First-principles data

* a-InGaZnO4 (cooling rate 270 K/ps), Zn atom (bonded to 4 O at 1.98 to 2.01 Å), pristine, quenched model 7: r2SCAN with semicore states (remark: such values missed their lab check; a learned potential made the glass) ⁶⁷Zn quadrupolar coupling constant C_Q -5.3 MHz